Crystal	Space group	System	Method	Remark	Result
gas-phase electron-impact dissociative ionization CH₂Br₂ + e⁻ → H⁺ + CHBr₂ + 2e⁻	-	-	ωB97M-V//ωB97X-D3(BJ)	-	minimum energy thermochemically required for the reaction at 0 K 17.58 eV
TiN(111), with a full layer of O in the places of the next N, and H on one O in three, carrying the product of O-H* + MoO2Cl2 → O-MoO2Cl* + HCl	-	reaction MoO2Cl* + H2 → (MoO2Cl·H2)* (with its H-H bond parted), 0.93 nm² cell	rev-vdW-DF2//r2SCAN+rVV10	not checked against measurements; includes a surface proton's move; other bonds change too	ETS − EIS, with the adsorbed state as initial state (IS) 1.91 eV
gas-phase reaction Fe(dmp)3 → Fe(dmp)2 + dmp	-	dmp: 3-dimethylaminopropyl	a collision-limit estimate on ωB97M-V//PBE0-D3(BJ)	not checked against measurements; a ground state's spin is unsure	log10 of the upper limit to the high-pressure-limit rate constant (s⁻¹) at 200 °C 7.1; log10 of the upper limit to the high-pressure-limit rate constant (s⁻¹) at 300 °C 9.7; log10 of the upper limit to the high-pressure-limit rate constant (s⁻¹) at 400 °C 11.6
adsorbate-free Ir(111)	-	reaction NMe2* → NMe* + CH3* (ligand's decomposition on a metal; following HNMe2 → NMe2* + H), 1.02 nm² cell	r2SCAN+rVV10	-	ZPE contribution to the activation energy -0.12 eV; change in the calculated reaction energy on including ZPE -0.07 eV
fluorinated (101̄0) facet of wurtzite-phase ZnO carrying 11.9 F per square nanometre	-	reaction Zn(OiPr)2* → Zn vacancy + Zn(OiPr)2(g) at a top Zn atom (originally bonded to 4 F and 1 O), 1.34 nm² cell	RPBE//r2SCAN+rVV10	not checked against measurements; the surface is metastable, as it has a lower form	energy required for desorption of the etch product 1.27 eV
decomposition of surface-bound CH₃C(CH₃)OH to surface-bound CH₃C(CH₃)O and hydrogen adatom on Ru(0001)	-	-	RPBE//rev-vdW-DF2	-	activation energy (Ea) relative to the adsorbed reactant state 0.79 eV
RhH(CO)₃ + HI → RhH₂I(CO)₃ (gas phase, oxidative addition)	-	-	ωB97X-D3(BJ)	the path may end in a higher isomer of the product	molar reaction entropy ΔrS at T = 298 K and p = 1 bar -152.2 J/(mol K); ZPE contribution to the enthalpy of reaction 14.3 kJ mol⁻¹
ordered Hf₀.₅Zr₀.₅O₂	Pc	defect pair of interstitial hydrogen and an oxygen vacancy defect (Hᵢ–Vac_O), polar orthorhombic phase, Hf and Zr in alternate (001) planes, charge +1, on the O site with 2 Hf at 2.04 to 2.14 Å and 1 Zr at 2.17 Å, atom: Zr with 6 O at 2.03 to 2.23 Å and 1 H at 2.26 Å, 2.3 Å from the defect	r2SCAN	the H fills the vacancy	ground-state partial charge on zirconium from Bader analysis 2.63 e; change in Zr Bader charge relative to the perfect crystal -0.04 e
amorphous Al₂O₃ with 7.2 OH/nm²	-	reaction [C5H7O2]* + Ru(EtCp)2 → EtCp* + [C5H7O2]Ru(EtCp)* (Ru(EtCp)2 = bis(ethylcyclopentadienyl)ruthenium) at a full inhibitor layer of acetylacetone (enol) (bound by Hacac + OH* → C5H7O2* + H2O; 3.6 per nm²), less one molecule per cell,, 1.11 nm² cell	optB88-vdW//r2SCAN+rVV10	not checked against measurements; from a constrained structure, not a true saddle; one patch of a glass that a learned potential made; the slab has a lower form	apparent activation energy relative to the separated reactants 5.10 eV; ETS − EIS, with the adsorbed state as initial state (IS) 6.05 eV
amorphous InGaZnO4 of low density (5.24 g/cm³)	-	O atom (bonded to 1 In, 1 Ga and 1 Zn; 3.79 Å from the defect) at an O vacancy holding one H (charge -1; as H on metal; the missing O was bonded to 1 In, 1 Ga and 1 Zn; nearest metals Ga at 1.8 Å, Zn at 2.1 Å, In at 2.3 Å, Zn at 2.9 Å and Zn at 3.2 Å)	LAK on r2SCAN geometries	such values missed their lab check; a learned potential made the glass; it may ionize in a larger cell; metals trap two of the electrons, and in HSE06 such forms are almost never as stable as charge +1	nuclear quadrupole coupling constant C_Q of ¹⁷O -2.93 MHz
the gas-phase dissociative ionization e⁻ + Mo(CO)2(CNMe) → Mo(CO)(CNMe)⁺ + CO + 2 e⁻	-	CNMe: methyl isocyanide	ωB97M-V//ωB97X-D3(BJ)	not checked against measurements; unsure, as CCSD(T) disagrees	minimum energy thermochemically required for the reaction at 0 K 7.72 eV
amorphous indium gallium zinc oxide with an atomic ratio of In:Ga:Zn = 1:1:4	-	Zn atom (bonded to 4 O; 3.54 Å from the defect) at an O vacancy (charge +2; the missing O was bonded to 2 In, 1 Ga and 1 Zn; nearest metals In at 1.9 Å, Zn at 2.0 Å, Ga at 2.4 Å, In at 2.6 Å and Zn at 3.2 Å)	r2SCAN	not checked against measurements; a learned potential made the glass; without the cell's charged background, about 0.2 eV higher per unit of positive charge; with the core hole its sign may differ	Zn 1s binding energy shift without final-state effects, relative to the Zn average in the defect-free film -0.04 eV; initial-state Zn 1s core-level binding energy shift relative to the same atom in the defect-free structure 0.01 eV
AlCl₃ on a GaN(0001) slab with NH₂ on three out of four top Ga atoms and NH₃ on the others	-	coverage 0.95 per nm², intact	r2SCAN+rVV10	the slab has an unscreened polarization field	distortion energy of the surface on adsorption 0.81 eV; E_def(adsorbate) 0.84 eV; adsorbate-surface interaction energy E_int at the adsorbed geometry -3.56 eV; change in nonlocal dispersion energy on adsorption -0.36 eV; zero-point vibrational energy difference upon adsorption 0.03 eV; highest adsorbate harmonic frequency 526 cm-1
charge-compensated Y/Ti co-doped polar orthorhombic HfO₂ (Pca2_1) with Y on 6.25% and Ti on 3.12% of cation sites and vacancies on 1.56% of O sites	-	stress-free, one quasi-random Hf29Y2TiO63 cell, single domain, axis 1 the long one and 3 along the polarization as counted from fluorite	r2SCAN	not checked against measurements	elastic constant C11 358 GPa; elastic constant C22 394 GPa; elastic constant C33 399 GPa; elastic constant C23 130 GPa; elastic constant C13 108 GPa; elastic constant C12 139 GPa
Si-terminated A15 Mo3Si(110) with a flat, clean surface	-	primitive surface cell	r2SCAN	not checked against measurements	interband reflection fraction for electrons 0.34
aqueous conversion of [In(C4H4NO2)(H2O)5]²⁺ (octahedral, singlet, ligand bound by 1 amide N) to [In(C4H4NO2)(H2O)6]²⁺ (pentagonal bipyramidal, singlet, ligand bound by 1 amide N)	-	balanced by liquid water; ligand, in any protonation state: succinimidate	ωB97M-V/SMD//B3LYP-D4 with 12 explicit outer waters and a learned potential's vibrations	not checked against measurements; unsure by about 10 kJ/mol	standard Gibbs free energy change at 25 °C 32.0 kJ mol⁻¹
the gas-phase dissociation SiF2I → SiFI + F	-	-	r2SCAN-D4//ωB97X-D3(BJ)	not checked against measurements	bond dissociation energy D_0 4.90 eV
Cu located at the Σ7 (321)[1̄11] symmetrical tilt grain boundary in body-centred cubic Mo	-	substituting for Mo 0.8 Å from the boundary plane, one solute atom per 0.93 nm²	r2SCAN	this method missed its lab check	segregation energy ΔE_seg from a bulk Mo substitutional site (negative if bound) -0.42 eV
isolated neutral Se–Zr diatomic system	-	lowest electronic state found	scalar-relativistic r2SCAN	-	ε_HOMO(R = 2.2 Å) -4.27 eV
gaseous ZnHCl	-	name: chlorohydridozinc	ωB97X-D3(BJ)	-	Hirshfeld atomic charge of Zn 0.45 e; Hirshfeld atomic charge of H -0.14 e; Hirshfeld atomic charge of Cl -0.32 e
a-In-Zn-O (cation ratio In:Zn = 5:1)	-	O atom (bonded to 3 In at 2.03 to 2.14 Å), defect-free, quenched sample 2	HSE06 on r2SCAN geometries	such values missed their lab check; a learned potential made the glass	nuclear quadrupole coupling constant C_Q of ¹⁷O 5.53 MHz
bixbyite In₂O₃	-	defect pair of interstitial hydrogen and nitrogen incorporated on the oxygen sublattice (Hᵢ–N_O), charge +1, spin 1/2, about C1 symmetry, nucleus: In with 5 O at 2.09 to 2.20 Å and 1 N at 2.55 Å, 2.55 Å from the atom with the most spin	PBEsol on HSE06 geometries	this charge is never the stable one	indium-115 quadrupole coupling constant eQV_zz/h -96.3 MHz; Voronoi atomic spin population ρ 0.013 electrons
gas-phase F-loss channel [IrHF₂]⁺ → [IrHF]⁺ + F	-	-	ωB97M-V//ωB97X-D3(BJ)	not checked against measurements	dissociation energy at 0 K 3.65 eV
cyclo[C(CH3)CH2CH2CH2CH] adsorbed on Pt(111)	-	-	rev-vdW-DF2	this method missed its lab check	adsorption energy, with more negative values meaning stronger binding -1.58 eV; formation energy relative to CH₄(g) and H₂(g) 3.66 eV
polar orthorhombic (Pca21) Hf0.5Zr0.5O2 with Gd on 6.25% of the cation sites, Ga on 6.25% of the cation sites and compensating vacancies on 3.12% of the O sites	-	stress-free, one quasi-random Hf14Zr14Gd2Ga2O62 cell	r2SCAN+rVV10	not checked against measurements; 4f levels left out	calculated energy band gap (counting any defect levels) 4.20 eV
amorphous Ga-Zn oxide (Ga:Zn = 1:5)	-	Zn atom (neighbours O at 1.88, 1.88 and 1.99 Å; nearest metal Zn at 2.76 Å; 2.18 Å from the defect) at an O vacancy (charge +1; the missing O was bonded to 1 Ga and 3 Zn; nearest metals Ga at 1.7 Å, Zn at 1.9 Å, Zn at 2.2 Å, Zn at 2.7 Å and Zn at 3.3 Å)	LAK on r2SCAN geometries	a learned potential made the glass; the structure isn't a minimum in HSE06; this form is never the stable one in HSE06	s-orbital spin population in the atom's PAW sphere 0.001 electrons; p spin population ρp inside the atom's PAW sphere 0.009 electrons; l = 2 spin population in the atom's PAW augmentation sphere 0.012 electrons
cobalt impurity at the CSL Σ5 (210)[001] symmetric tilt boundary in fcc rhodium	-	substituting for Rh 3.6 Å from the boundary plane, one solute atom per 0.81 nm²	r2SCAN	this method missed its lab check	segregation energy ΔE_seg from a bulk Rh substitutional site (negative if bound) -0.08 eV
OH⁻-mediated Si–O cleavage of Si(OH)₃-OGe(OH)₃, a cluster model of oxidized SiGe, in aqueous solution	-	3 further explicit waters, etchant at 1 mol/L, associative path	PBE0-D3(BJ)/SMD//B3LYP-D4	this method missed its lab check	ΔG(separated reactants → reactant complex) at 25 °C -30.4 kJ mol⁻¹; Gibbs energy of activation for TS1 measured from the separated reactants (Si-O formation and H transfer, 25 °C) 22.5 kJ mol⁻¹; free energy ΔG of the reaction intermediate referenced to infinitely separated reactants (adduct, 25 °C) -0.1 kJ mol⁻¹; Gibbs free energy of TS2 (Si–O bond cleavage) relative to the separated reactants at 25 °C 19.8 kJ mol⁻¹; product-complex free energy at 25 °C, referenced to the free reactants -24.6 kJ mol⁻¹
the aqueous conversion of [Ni(C6H5O2)(H2O)4]⁺ (octahedral, triplet, ligand bound by 1 phenolic O and 1 phenolic OH, protonated at coordinated phenolic O) to [Ni(C6H5O2)(H2O)5]⁺ (octahedral, triplet, ligand bound by 1 phenolic O, protonated at phenolic O)	-	balanced by liquid water; ligand, in any protonation state: catecholate	r2SCAN-D4/SMD//B3LYP-D4 with no outer waters	not checked against measurements	standard Gibbs free energy change at 25 °C 11.3 kJ mol⁻¹
monoclinic HfO₂	-	rhenium incorporated on the hafnium sublattice (Re_Hf), net spin 2 μB at charge +1 and 3 μB at charge 0	HSE06 + one-dimensional multiphonon theory	a lower electronic state was found; the host also self-traps holes; from an extrapolated curve; depends on where the coupling is taken; such values missed their lab check badly, and real capture can be far faster	hole trapping cross-section at room temperature, direct multiphonon mechanism, trap charge 0 before capture 2.4e-21 cm²; hole trapping cross-section at 150 K, direct multiphonon mechanism, trap charge 0 before capture 2e-22 cm²; hole trapping cross-section at 450 K, direct multiphonon mechanism, trap charge 0 before capture 2.5e-20 cm²; hole capture coefficient Cp at room temperature by direct multiphonon capture, initial charge state 0 1.6e-14 cm³/s; thermal activation energy of σp near 300 K, hole capture by the defect in charge state 0 0.13 eV
the reaction Al(CH3)2Cl* → Al(CH3)Cl* + CH3* on Ni(111)	-	-	rev-vdW-DF2	this method missed its lab check; it probably has a faster way to split; the top lies below the separated reactants or products	transition-state level on the energy profile, with the gas-phase reactant as zero -1.56 eV
Ge–Ge scission by HF in aqueous media (germanium modeled as the Ge(GeH₃)₂(OH)–GeH₃ cluster)	-	3 further explicit waters, etchant at 1 mol/L, an alternative to the lowest path found, direct path with no adduct	r2SCAN-D4/SMD//B3LYP-D4	this method missed its lab check; rough, as a constrained structure stands in for a saddle; ωB97M-V's barriers for Ge and SiGe are far above those from measured etch rates	effective activation Gibbs energy at 25 °C (maximum rise above the lowest preceding minimum, reactants included) 133.5 kJ mol⁻¹